First-principles data

Calculations on N$_4$Zr$_5$ (I4/m) with r²SCAN yield a net spin moment of 0.00 μB/atom.
Calculations on Ge$_6$Mn$_6$Sc (P6/mmm) with r²SCAN yield a net spin moment of 0.00 μB/atom.
Calculations on LaNi$_2$Si$_2$ (P4/nmm) with r²SCAN yield a net spin moment of 0.00 μB/atom.
With r²SCAN, we obtain for BaPtAuSn2 (P4/nmm) a net spin moment of 0.00 μB/atom.